Simulation summary

| compound | symmetry | system | method | remark | calculated band gap Eg [eV] | lab value |
|---|---|---|---|---|---|---|
| monoclinic ordered Cs1.5Rb0.5PbSn0.5Si0.5 | Cc, No. 9 | - | r2SCAN+rVV10 | - | 1.01 | - |
| rhombohedral AgGaS2 | R-3m, No. 166 | - | GGA-PBEsol | - | 0.00 | AgGaS2 (chalcopyrite, I-42d): band gap 2.55 eV |
| trigonal Ag3ScO3 | P-3m1, No. 164 | - | r²SCAN | - | 0.23 | - |
| triclinic GaSnTaO6 | P-1, No. 2 | - | r2SCAN+rVV10 | - | 3.79 | - |
| monoclinic Li3CaTeI3 | Pm, No. 6 | - | r²SCAN | - | 3.73 | - |
| rhombohedral AgAsO3 | R-3, No. 148 | - | r²SCAN | - | 1.03 | - |
| Na2MgSc2Te5 | C2/m | - | HSE06 | - | 1.46 | - |
| monoclinic Sr3Nb2As4 | P2, No. 3 | - | r²SCAN | - | 0.00 | - |
| CoPdZrO6 | Pca21 | - | r2SCAN+U | - | 0.00 | - |
| tetragonal CuAlNF | I-42d, No. 122 | - | HSE06 | - | 2.37 | - |
| monoclinic Li2FeO3 | C2/m, No. 12 | - | HSE06 | - | 2.60 | - |
| tetragonal BaLa2Se4 | I-42d, No. 122 | - | r²SCAN | - | 2.20 | - |
| rhombohedral Sr3Cu2O4 | R-3m, No. 166 | - | r²SCAN | - | 0.08 | - |
| cubic Pt8Si3 | Pm-3m, No. 221 | - | r²SCAN | - | 0.00 | - |
| orthorhombic MoOBr2 | Immm, No. 71 | - | r2SCAN+rVV10 | - | 0.00 | - |
| cubic La2Pa2O7 | Fd-3m, No. 227 | - | HSE06 | - | 1.04 | - |
| triclinic AgTaSb2Te6 | P1, No. 1 | - | r2SCAN+rVV10 | - | 0.00 | - |
| triclinic ordered TiP2Te0.5Se5.5 | P1, No. 1 | - | r2SCANh | - | 1.83 | - |
| orthorhombic GeSe | Pmn21, No. 31 | - | HSE06 | - | 0.83 | GeSe (orthorhombic, Pnma): band gap 1.16 eV |
| hexagonal CoMnBO5 | P63mc, No. 186 | - | r2SCAN+U | - | 1.46 | - |
| monoclinic Li2MgTc2O6 | P21, No. 4 | - | HSE06 | - | 3.20 | - |
| rhombohedral ZnTe | R-3, No. 148 | start: HSE06 | GW (G0W0@HSE06) | - | 3.21 | ZnTe (cubic, F-43m): band gap 2.28 eV (300 K, direct) |
| rhombohedral Li6MgV3O3H6F23 | R3, No. 146 | start: r²SCAN | GW (G0W0@r2SCAN) | - | 9.13 | - |
| rhombohedral K3DyF6 | R3m, No. 160 | - | HSE06 | 4f levels left out | 5.91 | - |
| tetragonal Be3SiB2 | P42/nmc, No. 137 | - | HSE06 | - | 0.42 | - |
| monoclinic Cu4FeTiO6 | Cm, No. 8 | - | r2SCAN+U | - | 1.21 | - |
| monoclinic LiPbNdIrO6 | Pc, No. 7 | - | HSE06 | 4f levels left out | 0.91 | - |
| CoGe2S4 | C2 | - | HSE06 | - | 1.71 | - |
| monoclinic SnMoO5 | P21/c, No. 14 | - | r2SCAN+rVV10 | - | 2.06 | - |
| rhombohedral TiTaN3 | R3c, No. 161 | - | r2SCANh | - | 2.09 | - |
| TiTe | Pnma | - | r2SCAN+rVV10 | - | 0.00 | - |
| monoclinic AlRuO4 | P21/c, No. 14 | - | HSE06 | - | 1.76 | - |